compound	space group	theory	result
La4Ni5Cu2	P2/m	r2SCAN meta-GGA	Drude plasma energy ħΩ_p 2.72 eV; √⟨v_F²⟩ 3.49 ×10⁵ m/s; ρ_0 × λ 25.1 ×10⁻¹⁶ Ω m²; lowest plasma frequency ω_p 2.38 eV; maximum plasma frequency 2.91 eV; resistivity–mean free path product along the best axis 20.2 ×10⁻¹⁶ Ω m²
TmNiAl	P-62m	r2SCAN meta-GGA	bare Drude plasma energy 4.27 eV; smallest principal Drude plasma energy ħω_p 3.49 eV; position of the lowest plasmon resonance 15.52 eV; solar absorptance at zero transmittance 40 %; visible transmittance T_vis at a film thickness of 10 nm 22 %; hyperbolic spectral bandwidth Δ(ħω) 0.00 eV